Computed values

GGA-PBEsol gives a free-standing 0.48 nm diameter [100] nanowire of Ni in Fm-3m (6 atoms per repeat) (remark: not checked against measurements) a formation energy per atom relative to the parent bulk crystal at 0 K of 1.617 eV per atom and an excess energy per unit nominal surface area at 0 K of 2.99 J/m2. DD-PBE0 on HSE06 geometries predicts that a complex of nitrogen at an interstitial site and substitutional silicon on the hafnium site (N_i–Si_Hf) in monoclinic hafnium(IV) oxide in P2_1/c, monoclinic (+2 charge state, S = 1/2, symmetry close to C1) has a sum of Hf atomic spin populations of 0.03 electrons, a sum of N atomic spin populations of 0.58 electrons, a sum of O atomic spin populations of 0.39 electrons and a sum of Si atomic spin populations of 0.01 electrons. r2SCAN-D4//ωB97X-D3(BJ) predicts that gaseous Co(EtCp)(OH) (name: (ethylcyclopentadienyl)(hydroxo)cobalt) (remark: the doublet is spin-contaminated, so the true gap may differ much) has an electronic spin-state splitting E_doublet − E_quartet of 0.28 eV. HSE predicts that a complex of substitutional magnesium on the gallium site and substitutional indium on the gallium site (Mg_Ga–In_Ga) in beta-gallium sesquioxide (charge 0, spin 1/2, on the Ga site with 6 O at a mean 2.00 Å and the Ga site with 6 O at a mean 2.00 Å, about C1 symmetry, nucleus: In with 6 O at 2.08 to 2.20 Å, part of the defect, 4.8 Å from the atom with the most spin) has an indium-115 quadrupole coupling constant eQV_zz/h of 130 MHz, an electric field gradient asymmetry parameter of 0.14 and an integrated spin magnetization in the atom's Voronoi volume of 0.000 electrons. B3LYP-D4/C-PCM gives Si(OSiH3)(OH)F-OSiH3 + H3PO4 + H3O⁺ in water, first intermediate of Si-O bond cleavage (cluster model of SiO2) (3 further explicit waters, etchant at 1 mol/L, its parts already together, associative path; at this point: adduct) a distance between the central Si and the leaving O of 1.649 angstrom. r2SCAN+rVV10 predicts that the band of the O-H stretch of weakly hydrogen-bonded OH bonded to three Mg (2 modes per cell) at the reacting site after the step O-H* + Hf(NMe2)4 → O-Hf(NMe2)3* + HNMe2 on hydroxylated MgO(111), with 13.1 bridging OH per nm² (0.9 nm² surface cell) (remark: not checked against measurements; the product may have lower forms) has an absolute IR intensity A per cell (E-field perpendicular to the surface) of 47 km/mol. transition-state theory on RPBE//r2SCAN+rVV10 gives the reaction O-Mg(C5H5)* + H2O2 → O-Mg(OOH)* + CpH (co-reactant's ligand exchange; following O-H* + MgCp2 → O-Mg(C5H5)* + CpH; the grafted Mg is bonded to one O and one OH of the surface) on α-cristobalite SiO2(101) with 4.9 single silanols per nm² (1.63 nm² cell) (remark: r2SCAN+rVV10 missed its lab check on barriers; a lower path may exist) a log10 of the reaction rate per free site (s⁻¹) from the gas phase at 1 Torr and 200 °C of 1.9, a log10 of the reaction rate per free site (s⁻¹) from the gas phase at 1 Torr and 300 °C of 1.9, a log10 of the reaction rate per free site (s⁻¹) from the gas phase at 1 Torr and 400 °C of 1.9, a log_10 k(100 °C) for barrier crossing by the adsorbed reactant (k in s⁻¹) of 11.3 and a log_10 k(200 °C) for barrier crossing by the adsorbed reactant (k in s⁻¹) of 11.6. PBEsol on HSE06 geometries gives substitutional strontium on the aluminum site (Sr_Al) in wurtzite aluminium nitride (charge 0, spin 1/2, about Cs symmetry, nucleus: Sr with 5 N at 2.28 to 2.95 Å, part of the defect, 2.28 Å from the atom with the most spin) (remark: the isotropic part lacks core polarization) an isotropic ⁸⁷Sr hyperfine coupling constant of 17.3 MHz and a ⁸⁷Sr anisotropic hyperfine coupling b (A∥ = a + 2b) of -16.3 MHz. PBEsol on HSE06 geometries predicts that Nb on Zr's site next to Sr on Zr's site in monoclinic ZrO2 in P21/c (charge 0, spin 1/2, about C1 symmetry, nucleus: Nb with 7 O at 1.83 to 2.30 Å, part of the defect, 3.92 Å from the atom with the most spin) (remark: not checked against measurements; this charge is never the stable one; the sign means little, as η is near 1) has a ⁹³Nb NQCC of 85.6 MHz. GGA-PBEsol gives GaN with dual cation substitution by Li (12.5%) and Si (25%) in the layered-hexagonal (h-BN-type) phase, layers held planar (0 GPa, Ga30Si12Li6N48 quasirandom supercell, single configuration) (remark: not checked against measurements) a lattice constant a of 3.300 angstrom and a cell length c of 4.433 angstrom. HSE06 (relaxed in HSE06) predicts that oxygen vacancy (V_O) in low-density amorphous InGaZnO4 (ρ = 5.24 g/cm³) (remark: a learned potential made the glass; not checked against measurements; the RPA puts such levels lower in energy) has a standard deviation of the ε(+2/0) transition level across defect sites of 0.40 eV and a σ[ε(+2/0)] over sites, any downhill hops included for each charge state of 0.24 eV. r2SCAN-D4/SMD//B3LYP-D4 with 12 explicit outer waters gives the conversion of aqueous [Zr(C4H4O6)(H2O)6]²⁺ to [Zr(C4H4O6)(OH)(H2O)4]⁺ and H⁺ accompanied by loss of one H2O (ligand, in any protonation state: L-tartrate) (remark: the same calculation in ωB97M-V/SMD missed its lab check; the method's mean absolute error on like measurements is 2.6 log units) a negative base-10 logarithm of the acid dissociation constant at 25 °C of 3.3.